Simulation summary

* gas-phase abstraction Rh(EtCp)(cod) + H → Rh(cyclo[C(CHCH3)CHCHCHCH])(cod) + H2, cod: 1,5-cyclooctadiene: transition-state theory with Eckart tunneling on PW6B95-D3(BJ)//ωB97X-D3(BJ) (remark: not checked against measurements) log10 k_HPL at 100 °C (k in cm³/molecule/s) -11.6, log10 k_HPL at 200 °C (k in cm³/molecule/s) -11.4, log10 k_HPL at 300 °C (k in cm³/molecule/s) -11.3, log10 k_HPL at 400 °C (k in cm³/molecule/s) -11.1
* SiO adsorbed on the Si-terminated Mo3Si(110) surface precovered with 17.7 Si atoms/nm², slab area 1.35 × 10⁻¹⁴ cm² per cell: rev-vdW-DF2 (remark: this method missed its lab check on clean surfaces; the surface itself rearranges; the search may have missed a lower arrangement of the layer) adsorption energy, with more negative values meaning stronger binding -2.69 eV, ΔΔE_ads vs. clean surface (positive = weaker binding) 0.01 eV